Computed values

crystal  case  functional  remark  result
H₂* dissociation into 2 H* on the Al/Ni-terminated NiAl(110) surface  -  r2SCAN+rVV10//rev-vdW-DF2  not checked against measurements  reaction energy (each species adsorbed separately) -0.86 eV
W(110) with 0.9 F per nm² on its terrace  etch step *W + *F → WF(g) (the W is an adatom, and takes F from the terrace), 1.13 nm² cell  r2SCAN+rVV10  not checked against measurements; the open-shell product is less sure  reaction energy (to the separated products) 6.56 eV; desorption energy of the gaseous product (from its lowest adsorbed form found) 7.23 eV
*CH₃C(CH₃)CH₃ → *CH₃C(CH₂)CH₃ + *H over Ru(101̄5)  -  rev-vdW-DF2  not checked against measurements  reaction energy (each species adsorbed separately) -0.69 eV
(110) surface of molybdenum carrying 3.6 Br per nm² on the terrace  etch step *MoBr3 + *Br → MoBr4(g) (the Mo is an adatom, and takes Br from the terrace), 1.12 nm² supercell  rev-vdW-DF2//r2SCAN+rVV10  not checked against measurements; the initial surface has a lower form; the open-shell product is less sure  reaction energy (to the separated products) 6.01 eV